| Crystal | Symmetry | Case | Method | Remark | Result | experiment |
|---|---|---|---|---|---|---|
| Ni2FePt | R3m | - | PET-OMat-S (machine-learned potential) | - | bulk modulus 195 GPa | - |
| BiScY2O6 | R3 | lattice parameters set to La2ScBiO6 values | DFT (PBEsol) | - | mean distance to the nearest neighbour 2.239 Å; mean distance from the Y site to its 6 nearest neighbours 2.327 Å | - |
| Ni4CaO8 | R-3m | - | PW91 | doubtful | density of states within about 0.4 eV of the Fermi level 0.486 states/eV per atom; spin polarisation near the Fermi level 42.81 % | - |
| rhombohedral Bi | - | biaxially strained by -0.5% in the (0001) plane | r2SCAN meta-GGA | - | lattice constant a 4.512 Å; lattice constant c 12.47 Å; density 9.473 g/cm³; mean distance to the nearest neighbour 3.067 Å; shortest distance from Bi to its first shell of neighbours 3.067 Å; longest distance from Bi to its first shell of neighbours 3.637 Å | unstrained Bi (A7, R-3m): density 9.8 g/cm³ (293 K); unstrained Bi (hex, R-3m): a = 4.546, c = 11.86 Å |
| TiZr2Pb3O9 | Amm2 | - | PBE+U | - | volume 14.3 Å³/atom | - |
| RbKBrI | P4/mmm | +1.2% biaxial strain in the (001) plane | r2SCAN meta-GGA | - | mean electron mass 0.38 m_e | - |
| BP | P63/mmc | - | AM05 | doubtful: it includes the strain energy of another functional's geometry | energy of formation 0.03 eV/atom | BP (cubic, F-43m): formation enthalpy -27.6 kcal/mol, or -0.598 eV/atom (298 K) |
| TiAu2 | I4/mmm | - | DFT (PBE) | without LO-TO splitting | top optical phonon 208 cm-1 | - |
| Zr4Co4Ge7 | I4/mmm | - | DFT (PBE) | - | largest spin moment on one atom 0.000 μB | - |
| tetragonal ZrO2 | - | biaxially strained by -3% in the (100) plane | HSE06@PBE | - | computed smallest direct gap 6.005 eV | ZrO2 (tetragonal, P42/nmc): smallest direct gap 5.87 eV (film, nanostructure, 5 nm layers in Al2O3 nanolaminate, Al2O3 absorption subtracted, optical transmission and reflection) |
| Nb4TaZrN6 | P3m1 | - | DFT (PBEsol) | - | energy of formation -1.43 eV/atom | - |
| OsZnSrO4 | I4mm | - | DFT (PBE) | doubtful: it includes the strain energy of another functional's geometry | energy of formation -1.34 eV/atom | - |
| Ni | Fm-3m | at 4.5 GPa | SevenNet-0 (machine-learned potential) | - | enthalpy relative to the hcp structure -3.660 meV/atom | - |
| SnCdHg4Sr2 | R-3m | - | DFT (PBEsol) | - | density of states within about 0.2 eV of the Fermi level 0.487 states/eV per atom | - |
| TaGaO4 | Cmc21 | biaxially strained by -2% in the (010) plane | DFT (PBE) | - | volume 12.7 Å³/atom | - |
| 4H-SiC | P63mc | +1% biaxial strain in the (0001) plane, other dimensions held | HSE06@PBE | - | computed band gap 3.19 eV | unstrained SiC (4H, P63mc): band gap 3.26 eV (below 5 K) |